Simulation summary

crystal; space group; case; functional; remark; result
Zr3TiN4; R-3m; -2% biaxial strain in the (0001) plane; GGA-PBEsol; -; relative change in the (0001) interplanar spacing 1.678 %
Ir4C; #221; -; DFT-LDA; -; DOS at the Fermi level 1.219 states/eV per atom
m-ZrO2; -; -; PW91+U; -; electron effective mass m* 1.67 m_e
LiLaZnAs2; Pmmm; at 5 GPa; GGA-PBEsol; doubtful; DOS near EF (about ±0.2 eV) 0.298 states/eV per atom